magnesium metagermanate (C2/m, monoclinic); r²SCAN; ΔHf -2.34 eV per atom; vs measured: MgGeO3 (phase not stated): formation enthalpy -1208.3 kJ/mol (298 K)
CdHg2SeTe2 (P3m1, trigonal); LDA; ΔHf -0.20 eV per atom